First-principles data

Task: estimate the r2SCAN0 result for Hf15TaO32 (#1).
Answer: theoretical band-gap energy 2.7 eV

Task: estimate the the study of a defect in HSE06 (with r2SCAN's lattice and size correction) result for a substitutional barium impurity at the cesium site (Ba_Cs) in CsIOF4 (#62).
Answer: HSE06 acceptor ionisation energy of the defect, measured from the top of the valence band 4.30 eV, HSE06 depth of the defect's deepest level from the nearer band edge 2.48 eV and dopant donor ionisation energy from the conduction-band edge calculated with HSE06 2.48 eV